Calculated properties

With r2SCAN ΔSCF, we obtain for the O atom (of those within 4 Å) whose 1s level changes most at an O vacancy holding one H (charge +1) in non-crystalline In–Ga–Zn oxide with [In]:[Ga]:[Zn] = 3:1:2 (remark: not checked against measurements; a learned potential made the glass; some sites aren't minima in HSE06; some sites include a lasting rearrangement of the glass) a scatter (1σ) of the core-level O 1s binding-energy shift (over 21 sites) of 0.41 eV.

With r2SCAN ΔSCF, we obtain for the O atom (of those within 4 Å) whose 1s level changes most at interstitial H (charge -1) in amorphous Ga-Zn oxide (Ga:Zn = 1:5) (remark: not checked against measurements; a learned potential made the glass; some sites include a lasting rearrangement of the glass; most sites probably have a lower form) a scatter (1σ) of the core-level O 1s binding-energy shift (over 27 sites) of 0.47 eV.

Calculations on a hydroxyl's O at interstitial H (charge -1; with two electrons trapped on metals) in amorphous In-Ga-Zn oxide (In:Ga:Zn = 3:2:1) with LAK ΔSCF on r2SCAN geometries (remark: a learned potential made the glass; most sites may ionize in a larger cell; some sites aren't minima in HSE06; some sites include a lasting rearrangement of the glass; most sites are probably less stable than at charge +1) yield a scatter (1σ) of the core-level O 1s binding-energy shift (over 32 sites) of 0.51 eV.